{"compound": "LiInP", "space_group": "#164", "method": "r²SCAN", "formation energy [eV per atom]": -0.57}
{"compound": "ZrV2C2", "space_group": "#71", "method": "HSE06", "V/N [Å3/atom]": 12.1}
{"compound": "CaMgTe2", "space_group": "#63", "method": "PET-OMAD-S+D3(BJ) (machine-learned potential)", "formation energy [eV per atom]": -1.17}
{"compound": "CaNiAlSi2", "space_group": "#119", "method": "LAK", "density of states N(E) averaged over approximately EF ± 0.2 eV [states/eV per atom]": 0.237}
{"compound": "Mg2Sn3S3Se2", "space_group": "R-3m", "method": "PET-MAD-S 1.6 (machine-learned potential)", "V/N [Å3/atom]": 23.0}
{"compound": "MgCd2Zn2S5", "space_group": "#44", "method": "r²SCAN", "remark": "without LO-TO splitting", "ω_max(Γ) [1/cm]": 390}
{"compound": "La3Au3BiSbPH3", "space_group": "#146", "method": "r2SCAN+D3(BJ)-ATM+SOC", "formation energy [eV per atom]": -0.85}
{"compound": "Ba2AlIn3Se4Te4", "space_group": "Pm", "method": "r2SCAN+D3(BJ)-ATM", "formation energy [eV per atom]": -1.13}
{"compound": "BiPTe2I2", "space_group": "#6", "method": "r²SCAN", "theoretical minimum direct band gap [eV]": 0.915}
{"compound": "TaVPt6", "space_group": "#65", "system": "(001) in-plane biaxial strain of +2.4%", "method": "PBEsol", "density of states N(E) averaged over approximately EF ± 0.2 eV [states/eV per atom]": 0.629, "spin polarisation of the electronic states near the Fermi level [%]": 19.82, "highest spin magnetic moment among all atomic sites [μB]": 0.768, "strain energy [meV atom⁻¹]": 27.52, "mean in-plane stress (negative in compression) [GPa]": 11.78}
{"compound": "CdNiC2O6", "space_group": "R-3", "system": "+2% biaxial strain in the (0001) plane, other dimensions held", "method": "r²SCAN", "remark": "doubtful: two programs disagree under PBEsol", "strain energy [meV atom⁻¹]": 8.465}
{"compound": "ordered Sn0.5Ge2.5N4", "space_group": "#216", "method": "r2SCAN+SOC", "hole effective mass (harmonic mean over directions) [m₀]": 0.934}
{"compound": "NaBiHf2O6", "space_group": "R3", "method": "r²SCAN", "ε(0)": 30.8}
{"compound": "NaSnN", "space_group": "#186", "method": "r2SCAN+D3(BJ)", "formation energy [eV per atom]": -0.27}
{"compound": "Cs4Au2PAs", "space_group": "#38", "method": "HSE06", "theoretical band gap [eV]": 1.35}
{"compound": "NaDyS2", "space_group": "R-3m", "method": "PBEsol", "remark": "without LO-TO splitting", "ω_max(Γ) [1/cm]": 265}
{"compound": "ScRhNiCd", "space_group": "#216", "method": "r2SCAN+rVV10", "V/N [Å3/atom]": 15.5}
{"compound": "Rb2KTlCl4", "space_group": "#10", "system": "keeping the Rb2KTlBr4 lattice", "method": "HLE16", "mean clamped-ion dielectric constant": 2.033, "static refractive index n(0) averaged over directions": 1.426}
{"compound": "CaPbTe2", "space_group": "#123", "method": "PBEsol", "electron effective mass m* [m₀]": 0.13}
{"compound": "MgYScHfO6", "space_group": "#146", "method": "vdW-DF2", "remark": "doubtful", "hole effective mass (harmonic mean over directions) [m₀]": 2.954}
{"compound": "Pb3Sn2Se4Te", "space_group": "R3m", "system": "+4.5% shear strain between [0001] and [1-100]", "method": "mBEEF", "theoretical minimum direct band gap [eV]": 0.408}
{"compound": "Pb4GeTe5", "space_group": "#139", "system": "keeping the Pb4SnTe5 lattice", "method": "PBEsol", "theoretical minimum direct band gap [eV]": 0.710}
{"compound": "Sc2TiNbO7", "space_group": "#8", "method": "PET-OMat-S (machine-learned potential)", "lowest zone-center optical phonon frequency (negative if imaginary) [1/cm]": 94.28}
{"compound": "InS", "space_group": "#160", "method": "r2SCAN+D3(BJ)", "lowest zone-center optical phonon frequency (negative if imaginary) [1/cm]": 47.66, "average κL at 300 K [W/m-K]": 11.89, "lattice thermal conductivity κ⊥ (normal to c) at 300 K [W/m-K]": 16.79, "phonon thermal conductivity along the c-axis at 300 K [W/m-K]": 2.081, "mean κ_lat of the monoisotopic crystal at T = 300 K [W/m-K]": 11.99}
{"compound": "PbSiGe2", "space_group": "C2/m", "method": "LDA", "theoretical band gap [eV]": 0.00}
{"compound": "NbMo2CrO6", "space_group": "#146", "method": "PBEsol", "remark": "doubtful", "V/N [Å3/atom]": 10.2}
{"compound": "MgLi2SiTe4", "space_group": "I-42m", "method": "HSE06", "theoretical density [g/cm3]": 3.965, "average nearest-neighbor distance ⟨dNN⟩ [Å]": 2.610, "a [Å]": 6.194, "c lattice constant [Å]": 12.59, "average Li-site bond length (4 nearest neighbors) [Å]": 2.726}
{"compound": "Nb3Pd", "space_group": "#223", "method": "PBEsol", "density of states N(E) averaged over approximately EF ± 0.4 eV [states/eV per atom]": 1.106, "Voigt–Reuss–Hill shear modulus [GPa]": 76.10, "Hill Young's modulus EH [GPa]": 202.9, "elastic constant C11 [GPa]": 367.8, "elastic constant C12 [GPa]": 120.0, "elastic constant C44 [GPa]": 54.30}
{"compound": "HfNi2Si2", "space_group": "#139", "method": "MACE-MPA-0 (machine-learned potential)", "remark": "without LO-TO splitting", "ω_max(Γ) [1/cm]": 481}
{"compound": "ScRhNi2", "space_group": "#123", "method": "PET-OMat-S (machine-learned potential)", "V/N [Å3/atom]": 13.6}
{"compound": "SrAs2", "space_group": "P21/m", "method": "MACE-MPA-0 (machine-learned potential)", "lowest zone-center optical phonon frequency (negative if imaginary) [1/cm]": 53.64}
{"compound": "RbC2O2", "space_group": "#12", "method": "OFR2", "remark": "doubtful: it relaxed to a cell whose proportions differ from the given one's by over 8%", "V/N [Å3/atom]": 15.8}